Computed values

rev-vdW-DF2 predicts that NiCl2 adsorbed on Ni-terminated δ-Ni2Si(100) (axes b < a < c) precovered with 9.6 O per nm² (1.05 nm² cell) (remark: the surface itself rearranges; an adsorbed state may be short-lived; it may split as it lands; the layer has a lower arrangement that the search missed; may include a further rebuilding of the surface) has a d(Ni_ads–Si_surf), shortest of 2.27 Å, a minimum Ni-Ni bond length between adsorbate and surface of 2.47 Å, a d(Cl_ads–Si_surf), shortest of 2.14 Å, a d(Cl_ads–Ni_surf), shortest of 2.22 Å and a longest Ni-Cl bond length in the adsorbate of 2.32 Å.